Computed values

According to hybrid DFT (HSE06), LuTlPo2 (R-3m) has a calculated energy band gap of 0.87 eV. According to rev-vdW-DF2, Sc2Te5S (Cm) (remark: doubtful: the cell and its end members may not have kept one structure) has an alloy formation enthalpy from the Cmcm parent compounds ScTe$_3$ and ScS$_3$ of 32.21 meV per atom. At the MACE-MPA-0 (machine-learned potential) level, Si substituting for Sn in SnS2 (I41/amd) (1 in 8) shows a substitutional energy of -0.19 eV. According to hybrid DFT (HSE06), the (1 1 0) face of Sn$_3$Pb$_3$SeTe$_5$ (P2/m) (11.6 Å film) has a conduction band minimum below the vacuum level of 3.93 eV.